Calculated properties

rev-vdW-DF2 run on SiH₂Br on the Sc/Si-terminated ScSi(010) surface (c < a < b setting) (remark: a bond is so stretched that an adsorbate may be little more than its pieces; some starts fell apart, so it may be short-lived) finished: shortest Si_ads–Si_surf distance = 2.49 Å, nearest-neighbour Si_ads–Sc_surf distance = 2.76 Å, nearest-neighbour H_ads–Sc_surf distance = 2.03 Å, nearest-neighbour Br_ads–Sc_surf distance = 2.70 Å, maximum Si-H bond length within the adsorbate = 1.64 Å
rev-vdW-DF2 run on adsorbed SiFCH₃ on Ni–Si-terminated NiSi(010) (lattice constants ordered b < a < c) finished: shortest Si_ads–Si_surf distance = 2.36 Å, d(C–H) in the adsorbate = 1.10 Å, d(C–Si) in the adsorbate = 1.87 Å, d(Si–F) in the adsorbate = 1.63 Å
rev-vdW-DF2 run on SiH₃SiH₂(ads) on C54-TiSi₂(111) (Si-term., 10.3 Cl/nm² preadsorbed), lateral cell area: 1.36 nm² (remark: the surface itself rearranges; the layer rearranges into a higher form than its reference, and a lower one may exist; the layer has a lower arrangement that the search missed; may include a further rebuilding of the surface) finished: shortest Si_ads–Si_surf distance = 2.39 Å, maximum Si-H bond length within the adsorbate = 1.50 Å, Si–Si bond length in the adsorbate = 2.35 Å
rev-vdW-DF2 run on SiH₃SiH₂SiH₂ adsorbed on (112)-oriented, Si-terminated tetragonal MoSi₂ after predeposition of 16.9 Si atoms per nm², lateral cell area: 1.24 nm² (remark: the surface itself rearranges; the layer rearranges into a lower form than its reference; the layer has a lower arrangement that the search missed) finished: shortest Si_ads–Si_surf distance = 2.36 Å, maximum Si-H bond length within the adsorbate = 1.50 Å, maximum Si-Si bond length within the adsorbate = 2.36 Å
rev-vdW-DF2 run on SiH₃(ads) on CoSi₂(111) (Si-term., 6.3 CH₂CHCH₂/nm² preadsorbed), lateral cell area: 1.12 nm² (remark: the surface itself rearranges; the layer rearranges into a higher form than its reference, and a lower one may exist; the search may have missed a lower arrangement of the layer) finished: shortest Si_ads–Si_surf distance = 2.36 Å, maximum Si-H bond length within the adsorbate = 1.49 Å
rev-vdW-DF2 run on SiFI₃/Mo₃Si(110) (Si-terminated) (remark: some starts fell apart, so it may be short-lived) finished: shortest Si_ads–Si_surf distance = 2.46 Å, nearest-neighbour I_ads–Mo_surf distance = 2.87 Å, d(F–Si) in the adsorbate = 1.62 Å, maximum Si-I bond length within the adsorbate = 2.74 Å
rev-vdW-DF2 run on SiH₃SiH₂ adsorbed on Si-terminated TaSi₂(101̄2) precovered with 9.2 Cl per nm², lateral cell area: 1.53 nm² (remark: the surface itself rearranges; the layer rearranges into a higher form than its reference, and a lower one may exist; may include a further rebuilding of the surface; the layer is metastable) finished: shortest Si_ads–Si_surf distance = 2.37 Å, maximum Si-H bond length within the adsorbate = 1.50 Å, Si–Si bond length in the adsorbate = 2.35 Å